Crystal	Theory	Remark	Result
melt-quenched amorphous As20In14Sb21Se45	r²SCAN+rVV10	a learned potential made the glass	density 5.342 g/cm³; Young's modulus 26.9 GPa; mean coordination 3.08; mean bond length 2.656 Å; formation energy -0.221 eV/atom
amorphous Sb34Ge25Se34Te7	r²SCAN+rVV10	a learned potential made the glass	density 5.368 g/cm³; Young's modulus 29.2 GPa; mean coordination 2.95; mean bond length 2.645 Å; formation energy -0.0461 eV/atom
amorphous Si50B34Al16 oxide	r²SCAN+rVV10	a learned potential made the glass	density 2.163 g/cm³; Young's modulus 54.3 GPa; mean coordination of the cations 3.68; mean bond length 1.571 Å; formation energy -2.84 eV/atom
melt-quenched amorphous Zr0.64Sr0.21La0.15O1.715	r²SCAN+rVV10	a learned potential made the glass	density 5.298 g/cm³; Young's modulus 102 GPa; mean coordination of the cations 6.38; mean bond length 2.283 Å; formation energy -3.62 eV/atom
amorphous Si83Ti17 oxide	r²SCAN+rVV10	a learned potential made the glass	density 2.406 g/cm³; Young's modulus 63.4 GPa; mean coordination of the cations 4.05; mean bond length 1.657 Å; formation energy -3.01 eV/atom
melt-quenched amorphous As25Se18Te57	r²SCAN+rVV10	a learned potential made the glass	density 5.302 g/cm³; Young's modulus 17.2 GPa; mean coordination 2.32; mean bond length 2.645 Å; formation energy 0.0903 eV/atom
melt-quenched amorphous HfSiAlOxNy (Hf:Si:Al = 69:25:6, O:N = 78:22)	r²SCAN+rVV10	a learned potential made the glass	density 7.757 g/cm³; Young's modulus 144 GPa; mean coordination of the cations 5.53; mean bond length 2.030 Å; formation energy -3.02 eV/atom
a-Co76W13Zr11	r²SCAN	a learned potential made the glass	density 10.28 g/cm³; mean bond length 2.624 Å; formation energy 0.110 eV/atom